Calculated properties

gaseous SiMe2(SiMe3), name: dimethyl(trimethylsilyl)silicon by binary-encounter-Bethe (BEB) theory on G0W0 levels//ωB97X-D3(BJ) (remark: not checked against measurements) -> total electron-impact ionization cross section at 50 eV 23.5 Å², total electron-impact ionization cross section at 70 eV 24.1 Å², total electron-impact ionization cross section at 100 eV 22.8 Å², total electron-impact ionization cross section at 200 eV 17.3 Å², total electron-impact ionization cross section at 500 eV 9.82 Å², total electron-impact ionization cross section at 1000 eV 5.87 Å²
gaseous HfEtCl, name: chloro(ethyl)hafnium by binary-encounter-Bethe (BEB) theory on G0W0 levels//ωB97X-D3(BJ) (remark: not checked against measurements; the spin-orbit correction may lower a closed shell slightly too much) -> total electron-impact ionization cross section at 50 eV 15.3 Å², total electron-impact ionization cross section at 70 eV 15.5 Å², total electron-impact ionization cross section at 100 eV 14.6 Å², total electron-impact ionization cross section at 200 eV 11.1 Å², total electron-impact ionization cross section at 500 eV 6.33 Å², total electron-impact ionization cross section at 1000 eV 3.79 Å²
gaseous YCl, name: yttrium monochloride by binary-encounter-Bethe (BEB) theory on G0W0 levels//ωB97X-D3(BJ) (remark: not checked against measurements) -> total electron-impact ionization cross section at 50 eV 9.98 Å², total electron-impact ionization cross section at 70 eV 9.71 Å², total electron-impact ionization cross section at 100 eV 8.87 Å², total electron-impact ionization cross section at 200 eV 6.50 Å², total electron-impact ionization cross section at 500 eV 3.62 Å², total electron-impact ionization cross section at 1000 eV 2.15 Å²
gaseous Te(tBu)2, name: bis(tert-butyl)tellurium by binary-encounter-Bethe (BEB) theory on G0W0 levels//ωB97X-D3(BJ) (remark: not checked against measurements) -> total electron-impact ionization cross section at 50 eV 29.1 Å², total electron-impact ionization cross section at 70 eV 29.9 Å², total electron-impact ionization cross section at 100 eV 28.5 Å², total electron-impact ionization cross section at 200 eV 21.8 Å², total electron-impact ionization cross section at 500 eV 12.5 Å², total electron-impact ionization cross section at 1000 eV 7.46 Å²
gaseous InMe2(NiPr2), name: (diisopropylamido)dimethylindium by binary-encounter-Bethe (BEB) theory on G0W0 levels//ωB97X-D3(BJ) (remark: not checked against measurements) -> total electron-impact ionization cross section at 50 eV 30.4 Å², total electron-impact ionization cross section at 70 eV 32.0 Å², total electron-impact ionization cross section at 100 eV 31.0 Å², total electron-impact ionization cross section at 200 eV 24.6 Å², total electron-impact ionization cross section at 500 eV 14.5 Å², total electron-impact ionization cross section at 1000 eV 8.79 Å²
gaseous Co(CO)2(NO)(PMe3), name: dicarbonyl(nitrosyl)(trimethylphosphine)cobalt by binary-encounter-Bethe (BEB) theory on G0W0 levels//ωB97X-D3(BJ) (remark: not checked against measurements; spin-contaminated) -> total electron-impact ionization cross section at 50 eV 23.7 Å², total electron-impact ionization cross section at 70 eV 25.9 Å², total electron-impact ionization cross section at 100 eV 26.1 Å², total electron-impact ionization cross section at 200 eV 22.0 Å², total electron-impact ionization cross section at 500 eV 13.7 Å², total electron-impact ionization cross section at 1000 eV 8.53 Å²
gaseous OsCl, name: osmium monochloride by binary-encounter-Bethe (BEB) theory on G0W0 levels//ωB97X-D3(BJ) (remark: not checked against measurements) -> total electron-impact ionization cross section at 50 eV 10.9 Å², total electron-impact ionization cross section at 70 eV 11.1 Å², total electron-impact ionization cross section at 100 eV 10.5 Å², total electron-impact ionization cross section at 200 eV 8.09 Å², total electron-impact ionization cross section at 500 eV 4.66 Å², total electron-impact ionization cross section at 1000 eV 2.81 Å²
gaseous Mo(PF3)2, name: bis(trifluorophosphine)molybdenum by binary-encounter-Bethe (BEB) theory on G0W0 levels//ωB97X-D3(BJ) (remark: not checked against measurements; a ground state's spin is unsure) -> total electron-impact ionization cross section at 50 eV 17.1 Å², total electron-impact ionization cross section at 70 eV 18.9 Å², total electron-impact ionization cross section at 100 eV 19.2 Å², total electron-impact ionization cross section at 200 eV 16.5 Å², total electron-impact ionization cross section at 500 eV 10.4 Å², total electron-impact ionization cross section at 1000 eV 6.51 Å²
gaseous RhCp(N2), name: (cyclopentadienyl)(dinitrogen)rhodium by binary-encounter-Bethe (BEB) theory on G0W0 levels//ωB97X-D3(BJ) (remark: not checked against measurements; a ground state's spin is unsure) -> total electron-impact ionization cross section at 50 eV 21.9 Å², total electron-impact ionization cross section at 70 eV 23.0 Å², total electron-impact ionization cross section at 100 eV 22.4 Å², total electron-impact ionization cross section at 200 eV 18.0 Å², total electron-impact ionization cross section at 500 eV 10.7 Å², total electron-impact ionization cross section at 1000 eV 6.50 Å²
gaseous Ir(CO)(NH3), name: ammine(carbonyl)iridium by binary-encounter-Bethe (BEB) theory on G0W0 levels//ωB97X-D3(BJ) (remark: not checked against measurements) -> total electron-impact ionization cross section at 50 eV 14.7 Å², total electron-impact ionization cross section at 70 eV 15.2 Å², total electron-impact ionization cross section at 100 eV 14.7 Å², total electron-impact ionization cross section at 200 eV 11.8 Å², total electron-impact ionization cross section at 500 eV 6.98 Å², total electron-impact ionization cross section at 1000 eV 4.25 Å²
gaseous NbMe3, name: trimethylniobium by binary-encounter-Bethe (BEB) theory on G0W0 levels//ωB97X-D3(BJ) (remark: not checked against measurements) -> total electron-impact ionization cross section at 50 eV 16.5 Å², total electron-impact ionization cross section at 70 eV 17.0 Å², total electron-impact ionization cross section at 100 eV 16.1 Å², total electron-impact ionization cross section at 200 eV 12.4 Å², total electron-impact ionization cross section at 500 eV 7.13 Å², total electron-impact ionization cross section at 1000 eV 4.28 Å²
gaseous TaO(NH2)2, name: diamidooxotantalum by binary-encounter-Bethe (BEB) theory on G0W0 levels//ωB97X-D3(BJ) (remark: not checked against measurements) -> total electron-impact ionization cross section at 50 eV 11.8 Å², total electron-impact ionization cross section at 70 eV 12.5 Å², total electron-impact ionization cross section at 100 eV 12.3 Å², total electron-impact ionization cross section at 200 eV 9.94 Å², total electron-impact ionization cross section at 500 eV 5.94 Å², total electron-impact ionization cross section at 1000 eV 3.63 Å²
gaseous Mg(iPr)2, name: diisopropylmagnesium by binary-encounter-Bethe (BEB) theory on G0W0 levels//ωB97X-D3(BJ) (remark: not checked against measurements) -> total electron-impact ionization cross section at 50 eV 21.6 Å², total electron-impact ionization cross section at 70 eV 22.2 Å², total electron-impact ionization cross section at 100 eV 21.1 Å², total electron-impact ionization cross section at 200 eV 16.2 Å², total electron-impact ionization cross section at 500 eV 9.24 Å², total electron-impact ionization cross section at 1000 eV 5.54 Å²
gaseous W(C2H4)(CO)5, name: pentacarbonyl(ethylene)tungsten by binary-encounter-Bethe (BEB) theory on G0W0 levels//ωB97X-D3(BJ) (remark: not checked against measurements) -> total electron-impact ionization cross section at 50 eV 24.7 Å², total electron-impact ionization cross section at 70 eV 26.7 Å², total electron-impact ionization cross section at 100 eV 26.6 Å², total electron-impact ionization cross section at 200 eV 21.9 Å², total electron-impact ionization cross section at 500 eV 13.3 Å², total electron-impact ionization cross section at 1000 eV 8.17 Å²
gaseous Ru(allyl)2, name: bis(allyl)ruthenium by binary-encounter-Bethe (BEB) theory on G0W0 levels//ωB97X-D3(BJ) (remark: not checked against measurements; a ground state's spin is unsure) -> total electron-impact ionization cross section at 50 eV 24.2 Å², total electron-impact ionization cross section at 70 eV 25.0 Å², total electron-impact ionization cross section at 100 eV 24.1 Å², total electron-impact ionization cross section at 200 eV 18.9 Å², total electron-impact ionization cross section at 500 eV 11.0 Å², total electron-impact ionization cross section at 1000 eV 6.64 Å²
gaseous ZrF(OH)2, name: fluorodihydroxozirconium by binary-encounter-Bethe (BEB) theory on G0W0 levels//ωB97X-D3(BJ) (remark: not checked against measurements) -> total electron-impact ionization cross section at 50 eV 9.18 Å², total electron-impact ionization cross section at 70 eV 10.0 Å², total electron-impact ionization cross section at 100 eV 10.2 Å², total electron-impact ionization cross section at 200 eV 8.60 Å², total electron-impact ionization cross section at 500 eV 5.34 Å², total electron-impact ionization cross section at 1000 eV 3.32 Å²